Simulation summary

At the DFT-r2SCAN level, a (112)-oriented Fe<sub>7</sub>Ga surface (space group I4/mmm) shows a surface formation energy of 2.32 J/m2. At the DFT-PBEsol level, a Cu2 In1 Tb1(110) slab (space group #225) shows a surface formation energy of 1.41 J/m2. According to DFT-r2SCAN, a (121)-oriented ScCrC<sub>2</sub> surface (space group Pmmn) has a surface formation energy of 1.87 J/m2. At the r2SCAN+rVV10 level, a (100)-oriented Mg<sub>2</sub>CdZn<sub>2</sub>Te<sub>5</sub> surface (space group I-4m2) shows a surface formation energy of 0.43 J/m2.